First-principles data

At the HSE06 level, O at an interstitial site paired with Mg at the Si position in 4H-SiC (4H polytype, charge -1, spin 1/2, on the quasi-cubic site of Si, about Cs symmetry, nucleus: Si with 4 C at 1.81 to 1.88 Å, 1.81 Å from the atom with the most spin, mean of 2 alike) (remark: the isotropic part lacks core polarization) shows an eigenvalue of A(²⁹Si) closest to zero of 30.9 MHz, an intermediate-magnitude principal value of the ²⁹Si hyperfine tensor of 32.0 MHz and a ²⁹Si HF tensor principal value Aii (largest in magnitude) of 33.9 MHz. At the HSE06 level, O at an interstitial site paired with F at an interstitial site in zinc-blende Si0.5Ge0.5 (an ordered alloy, charge 0, spin 1/2, about Cs symmetry, nucleus: Si with 4 Ge at 2.39 to 2.43 Å and 1 F at 2.70 Å, 6.13 Å from the atom with the most spin, mean of 2 alike) (remark: this charge is never the stable one; sensitive to the k-mesh; the isotropic part lacks core polarization) shows an eigenvalue of A(²⁹Si) closest to zero of -5.80 MHz, an intermediate-magnitude principal value of the ²⁹Si hyperfine tensor of -5.97 MHz and a ²⁹Si HF tensor principal value Aii (largest in magnitude) of -14.4 MHz. According to HSE06, S at the O position paired with P at the Si position in low quartz (SiO2) (charge 0, spin 1/2, about C1 symmetry, nucleus: Si with 3 O at 1.61 to 1.62 Å and 1 S at 2.06 Å, 3.32 Å from the atom with the most spin) (remark: this charge is never the stable one; the isotropic part lacks core polarization) has an eigenvalue of A(²⁹Si) closest to zero of -8.14 MHz, an intermediate-magnitude principal value of the ²⁹Si hyperfine tensor of -8.32 MHz and a ²⁹Si HF tensor principal value Aii (largest in magnitude) of -13.3 MHz. At the HSE06 level, Co at an interstitial site paired with substitutional In in Si (charge 0, spin 1, about C3v symmetry, nucleus: Si with 4 Si at 2.35 to 2.36 Å, 4.51 Å from the atom with the most spin, mean of 3 alike) (remark: the isotropic part lacks core polarization) shows an eigenvalue of A(²⁹Si) closest to zero of -2.98 MHz, an intermediate-magnitude principal value of the ²⁹Si hyperfine tensor of -3.12 MHz and a ²⁹Si HF tensor principal value Aii (largest in magnitude) of -4.27 MHz. According to HSE06, Os on Si's site in β-Si3N4 [P63/m] (charge -1, spin 1/2, about Cs symmetry, nucleus: Si with 4 N at 1.66 to 1.75 Å, 3.09 Å from the atom with the most spin, mean of 2 alike) (remark: the isotropic part lacks core polarization) has an eigenvalue of A(²⁹Si) closest to zero of -31.4 MHz, an intermediate-magnitude principal value of the ²⁹Si hyperfine tensor of -32.3 MHz and a ²⁹Si HF tensor principal value Aii (largest in magnitude) of -37.3 MHz.